First-principles data

V$_{2}$Ni$_{13}$ in P-1, (001) slab, film 12.3 angstroms in thickness
functional: PET-OMat-S (machine-learned potential)
surface energy γ: 2.46 J/m^2

LaBiTe in Pnma, (100) slab, film 4.0 angstroms in thickness
functional: DFT (PBEsol)
surface energy γ: 0.91 J/m^2

AgNCO in Cmcm, Cr substituting for Ag, 25% Cr
functional: PBEsol+DMFT
long-time d-shell moment in the paramagnet (maximum over sites): 4.481 Bohr magnetons
largest unscreened (instantaneous) d-shell local moment: 4.540 Bohr magnetons

HfSnPtSe6 in Cm, neutral H interstitial, 27-atom cell
functional: r2SCAN+D3(BJ)
largest host-atom relaxation distance: 0.319 Å